Q: What does PBEsol give for Na2CAs2 [I4/mmm] (remark: doubtful)?
A: The average high-frequency dielectric constant is 6.629 and the directionally averaged long-wavelength refractive index is 2.575.

Q: What does PET-MAD-S 1.6 (machine-learned potential) give for CaY2Au2AgIn3 [Imm2]?
A: The E_form is -0.74 eV atom⁻¹.